{"compound": "AgV2O6", "space_group": "No. 15", "method": "r2SCAN shifted to the HSE06 gap", "refractive index n (λ → ∞)": 2.31, "high-frequency relative permittivity": 5.34, "refractive index at 589 nm": 2.26, "zero-frequency electronic birefringence Δn(0)": 0.289, "refractive-index anisotropy at 589 nm": 0.384, "E_onset (direct absorption, α = 1/μm) [eV]": 1.87}
{"compound": "SrCdCoF6", "space_group": "No. 163", "method": "r2SCAN+U shifted to the HSE06 gap", "refractive index n (λ → ∞)": 1.49, "high-frequency relative permittivity": 2.21, "refractive index at 589 nm": 1.50, "zero-frequency electronic birefringence Δn(0)": 0.023, "refractive-index anisotropy at 589 nm": 0.024, "reciprocal dispersive power": 71}
{"compound": "C30H38N6O2", "space_group": "No. 2", "method": "r2SCAN+rVV10 shifted to the HSE06 gap", "refractive index n (λ → ∞)": 2.12, "high-frequency relative permittivity": 4.50, "zero-frequency electronic birefringence Δn(0)": 1.250, "refractive-index anisotropy at 589 nm": 1.665, "E_onset (direct absorption, α = 1/μm) [eV]": 1.72, "calculated optical absorption onset relative to Eg [eV]": 0.06}
{"compound": "Na3Cu2IrO6", "space_group": "No. 12", "method": "r2SCAN shifted to the HSE06 gap", "refractive index n (λ → ∞)": 4.29, "high-frequency relative permittivity": 18.4, "zero-frequency electronic birefringence Δn(0)": 2.628, "refractive-index anisotropy at 589 nm": 1.508, "E_onset (direct absorption, α = 1/μm) [eV]": 0.50, "calculated optical absorption onset relative to Eg [eV]": 0.09}
{"compound": "NaBa2CuO4", "space_group": "No. 123", "method": "r2SCAN shifted to the HSE06 gap", "refractive index n (λ → ∞)": 2.05, "high-frequency relative permittivity": 4.19, "refractive index at 589 nm": 2.17, "zero-frequency electronic birefringence Δn(0)": 0.245, "refractive-index anisotropy at 589 nm": 0.352, "E_onset (direct absorption, α = 1/μm) [eV]": 2.72}
{"compound": "ordered Sn0.5Ge0.5S", "space_group": "No. 6", "method": "r2SCAN+rVV10 shifted to the HSE06 gap", "refractive index n (λ → ∞)": 3.53, "high-frequency relative permittivity": 12.4, "refractive index at 589 nm": 4.30, "zero-frequency electronic birefringence Δn(0)": 0.331, "refractive-index anisotropy at 589 nm": 1.097, "E_onset (direct absorption, α = 1/μm) [eV]": 1.16}
{"compound": "PbGaTaO5", "space_group": "No. 15", "method": "r2SCAN shifted to the HSE06 gap", "refractive index n (λ → ∞)": 2.13, "high-frequency relative permittivity": 4.55, "refractive index at 589 nm": 2.20, "zero-frequency electronic birefringence Δn(0)": 0.061, "refractive-index anisotropy at 589 nm": 0.066, "reciprocal dispersive power": 25}
{"compound": "C17H18N4S", "space_group": "No. 2", "method": "r2SCAN+rVV10 shifted to the HSE06 gap", "refractive index n (λ → ∞)": 1.90, "high-frequency relative permittivity": 3.62, "refractive index at 589 nm": 2.02, "zero-frequency electronic birefringence Δn(0)": 0.524, "refractive-index anisotropy at 589 nm": 0.674, "reciprocal dispersive power": 8.6}
{"compound": "tetragonal tungsten bronze Ba3TiNb4O15", "method": "r2SCAN shifted to the HSE06 gap", "refractive index n (λ → ∞)": 2.18, "high-frequency relative permittivity": 4.76, "refractive index at 589 nm": 2.25, "zero-frequency electronic birefringence Δn(0)": 0.005, "refractive-index anisotropy at 589 nm": 0.012, "reciprocal dispersive power": 23, "measured": "refractive index 2.448 (at 435.8 nm, in the basal plane, 298 K)"}
{"compound": "C14H12N2O3", "space_group": "No. 2", "method": "r2SCAN+rVV10 shifted to the HSE06 gap", "refractive index n (λ → ∞)": 1.84, "high-frequency relative permittivity": 3.38, "refractive index at 589 nm": 1.90, "zero-frequency electronic birefringence Δn(0)": 0.448, "refractive-index anisotropy at 589 nm": 0.527, "reciprocal dispersive power": 17}
{"compound": "Rb5Nb2S4Cl9", "space_group": "No. 71", "method": "r2SCAN+rVV10 shifted to the HSE06 gap", "refractive index n (λ → ∞)": 1.96, "high-frequency relative permittivity": 3.82, "refractive index at 589 nm": 2.03, "zero-frequency electronic birefringence Δn(0)": 0.107, "refractive-index anisotropy at 589 nm": 0.166, "E_onset (direct absorption, α = 1/μm) [eV]": 3.38}
{"compound": "K4Dy3PuS8", "space_group": "No. 166", "method": "r2SCAN+rVV10 shifted to the HSE06 gap", "refractive index n (λ → ∞)": 2.12, "high-frequency relative permittivity": 4.47, "refractive index at 589 nm": 2.21, "zero-frequency electronic birefringence Δn(0)": 0.134, "refractive-index anisotropy at 589 nm": 0.184, "E_onset (direct absorption, α = 1/μm) [eV]": 2.67}
{"compound": "La3CuO6", "space_group": "No. 10", "method": "r2SCAN shifted to the HSE06 gap", "refractive index n (λ → ∞)": 2.19, "high-frequency relative permittivity": 4.81, "refractive index at 589 nm": 2.33, "zero-frequency electronic birefringence Δn(0)": 0.297, "refractive-index anisotropy at 589 nm": 0.432, "E_onset (direct absorption, α = 1/μm) [eV]": 2.64}
{"compound": "Fe3O2F2", "space_group": "No. 51", "method": "r2SCAN+U shifted to the HSE06 gap", "refractive index n (λ → ∞)": 1.86, "high-frequency relative permittivity": 3.45, "refractive index at 589 nm": 1.92, "zero-frequency electronic birefringence Δn(0)": 0.067, "refractive-index anisotropy at 589 nm": 0.095, "E_onset (direct absorption, α = 1/μm) [eV]": 2.72}
{"compound": "CaSn2Se3", "space_group": "No. 71", "method": "r2SCAN+rVV10 shifted to the HSE06 gap", "refractive index n (λ → ∞)": 3.96, "high-frequency relative permittivity": 15.7, "refractive index at 589 nm": 4.67, "zero-frequency electronic birefringence Δn(0)": 0.924, "refractive-index anisotropy at 589 nm": 0.701, "E_onset (direct absorption, α = 1/μm) [eV]": 0.99}
{"compound": "Ba3GaSb3", "space_group": "No. 62", "method": "r2SCAN+rVV10 shifted to the HSE06 gap", "refractive index n (λ → ∞)": 3.21, "high-frequency relative permittivity": 10.3, "refractive index at 589 nm": 3.66, "zero-frequency electronic birefringence Δn(0)": 0.201, "refractive-index anisotropy at 589 nm": 0.077, "E_onset (direct absorption, α = 1/μm) [eV]": 1.07}